DFT results

PBE gives Na4O3 (space group Pmna, orthorhombic) a calculated band gap of 1.8 eV.

r²SCAN gives Li5CsS3 (space group P4/mmm, tetragonal) a calculated band gap of 3.9 eV.